Calculated properties

At the DD-r2SCAN level, iridium substituting for silicon (Ir_{Si}) in zinc-blende SiGe [F-43m] (chemically ordered alloy, most stable configuration at every charge state) (remark: the same atoms are lower as another defect; the spin is unsure; not checked against measurements) shows a (0/-) defect level above the top of the valence band of 0.87 eV, a linear pressure coefficient of ε(0/-1) − E_VBM of -3 meV/GPa and a pressure coefficient of the energy separation from the (0/-1) level up to the CBM of -14 meV/GPa.

At the r2SCAN level, interstitial H in a stack of amorphous HfO2 between Pt(111) electrodes (3.0 Å inside the electrode from interface 1, 9.9×10¹³ per cm²) (remark: one site in one model; only its sign was checked against measurements) shows a ΔSBH for electrons (positive = increase in effective work function) of 0.02 eV.

At the r2SCAN level, near-interfacial O_i defect in an a-HfO2/a-In3GaZn2O8 stack (0.4 Å into the amorphous In3GaZn2O8 from interface 1, bonded to 1 Hf + 1 O + 2 Zn at charge 0, bonded to 2 In + 2 Zn at charge -2, Fermi level at the VBM of amorphous In3GaZn2O8, against O2 molecules) (remark: one site in one model; not converged with the cell's size; not checked against measurements) shows a formation energy of the -1 charge state of 1.62 eV and a formation energy of the -2 charge state of 1.91 eV.

According to r2SCAN + dilute-defect thermodynamics, an aluminum vacancy (V_{Al}) in Al3Nb [I4/mmm] (2b sublattice of Al, Strukturbericht D0_22) (remark: not checked against measurements) has an effective defect formation energy in the stoichiometric compound at low temperature of 1.99 eV.

At the optB88-vdW//r2SCAN+rVV10 level, the reaction Ru(tmm)(CO)3 → Ru(tmm)(CO)2* + CO* (Ru(tmm)(CO)3 = tricarbonyl(trimethylenemethane)ruthenium) at a full inhibitor layer of acetic acid (bound by AcOH → C2H3O2* + H*; 3.2 per nm²), less one molecule per cell, on bare C54 TiSi2(001) surface (1.57 nm² surface unit cell) (remark: not checked against measurements; a spectator ligand has slipped on or left its metal; the slab has a lower form) shows an E(adsorbed products) − E(separated reactants) of -0.35 eV.

According to LAK on r2SCAN geometries, an O atom (bonded to 1 Ga and 2 Zn; 2.47 Å from the defect) at an O vacancy holding two H (charge 0; as two H on metals; the missing O was bonded to 1 In, 1 Ga and 2 Zn; nearest metals Ga at 1.8 Å, Zn at 1.8 Å, Zn at 2.5 Å, In at 2.9 Å and Zn at 3.5 Å) in amorphous indium gallium zinc oxide with an atomic ratio of In:Ga:Zn = 1:3:6 (remark: such values missed their lab check; a learned potential made the glass; includes a lasting rearrangement of the glass) has a ¹⁷O QCC (C_Q) of 5.19 MHz.

At the r2SCAN + one-dimensional multiphonon theory with HSE06 coupling level, oxygen substituting for nitrogen (O_{N}) in beta-Si3N4 (nitrogen site having 3 silicon neighbours, mean distance 1.73 Å, excess of spin-up over spin-down worth 1 μB at charge 0 and 0 μB at charge -1) (remark: one charge is never the lowest (negative U); from an extrapolated curve; other routes probably dominate; such values missed their lab check badly, and real capture can be far faster) shows a σp(T = 300 K) for direct multiphonon capture of a hole at a defect of charge -1 of 2.4e-20 cm².

According to LDA, Pca2₁ HfO2 with 6.25% Mg on cation sites, compensated by vacancies on 3.12% of O sites ((001)-oriented film, ε = +2% (biaxial), one Hf30Mg2O62 special quasirandom structure, monodomain, x1 along the long cell axis, x3 along P referenced to fluorite) (remark: not checked against measurements) has an elastic stiffness C11 of 316 GPa, an elastic stiffness C22 of 367 GPa, an elastic stiffness C33 of 367 GPa, an elastic stiffness C23 of 119 GPa, an elastic stiffness C13 of 101 GPa and an elastic stiffness C12 of 106 GPa.

According to scalar-relativistic CCSD(T), a single gas-phase pair of neutral K and Br atoms (lowest electronic state found, relative to the separated-atom limit) (remark: not checked against measurements) has an interatomic potential at 0.4 Å of 2394.8 eV, an interatomic potential at 0.45 Å of 1731.2 eV, an interatomic potential at 0.5 Å of 1249.6 eV, an interatomic potential at 0.6 Å of 705.5 eV, an interatomic potential at 0.7 Å of 437.6 eV and an interatomic potential at 0.8 Å of 287.3 eV.

At the DD-RSH-CAM level, vanadium (V, which isn't a vacancy) on Hf's site in monoclinic HfO2 [P21/c] shows a nearest-neighbour V–O distance, charge state -2 of 2.04 Å and an off-center displacement of V (charge state -2) of 0.20 Å.

At the LDA on r2SCAN+rVV10 geometries level, a substrate-free ZrO2 film 6 cation layers thick, cut parallel to the (010) plane of the monoclinic P21/c crystal (nothing adsorbed on either face) (remark: not checked against measurements) shows a surface energy (mean of both faces) of 1.6 J m-2, a ΔE vs. bulk monoclinic (P21/c) of 440.5 meV per cation and a magnitude of the vacuum-level offset between the two faces of 0.00 eV.

According to r2SCAN, the sodium interstitial (Na_{i}) in FeSi-type RuSi [P2_13] (remark: the guest may have taken a host atom's site; this charge state isn't settled) has a nearest-neighbour Na–Si distance, charge state -1 of 2.35 Å.

According to r2SCAN ΔSCF on r2SCAN+rVV10 geometries, a C atom (in a molecule with no bond to the surface; bonded to 2 H, N and C) of intact adsorbed (3-aminopropyl)triethoxysilane on SiO2(101) (α-cristobalite, single SiOH: 4.9 nm⁻²) (adsorbate coverage of 0.61 per nm²) (remark: its lab check passed, but had no case like this) has an EB(C 1s) (adsorbate-free surface E_vac = 0, calibrated to one experimental line) of 291.49 eV.

According to r2SCAN+rVV10, SiH3(NMe2) adsorbed on bare AlN(10-10) (non-dissociative adsorption, θ = 1.08 nm⁻²) (remark: at best metastable, as a reacted form is lower in r2SCAN+rVV10) has a Bader charge on the adsorbate (net, positive for electron loss) of -0.10 e and an adsorbate-induced shift of the vacuum level of -0.32 eV.

At the r2SCAN ΔSCF on r2SCAN+rVV10 geometries level, a surface Zn atom (bonded to 3 O, and to O of the adsorbate; 1.4 Å below the adsorbate-free surface's top heavy atom) beside the adsorbed product of the step O-GaEt2* + H2O → O-GaEt(OH)* + C2H6 (earlier: GaEt3 binds at O-H and loses Et as C2H6) on ZnO(0001) (wurtzite, hydroxylated, 5.6 bridging OH/nm²) (adsorbate coverage of 0.92 per nm²) (remark: its lab check passed, but had no case like this; the slab has an unscreened polarization field; the slab's own field lowers the top's lines by roughly 0.2 eV against the substrate's; its calibration, in a metal, may not carry over; the product may have lower forms) shows an EB(Zn 2p3/2) (adsorbate-free surface E_vac = 0, calibrated to one experimental line) of 1024.01 eV.

According to HSE06, O vacancy near the amorphous Al2O3/amorphous InGaZn4O7 interface (d = 3.0 Å from interface 1 into a-Al2O3, local coordination 3 × Al) (remark: one site in one model; one charge is only metastable; the defect moves or rebonds away from this site; includes a wider rearrangement of the stack; not converged with the cell's size; a lower structure may be missing; this method missed its lab check; includes rebonding) has an unrelaxed trap level (+1 → +2, initial-state geometry) above the valence band top of amorphous InGaZn4O7 of 0.76 eV and a total mass-weighted displacement, +2/+1 of 16.0 amu^½ Å.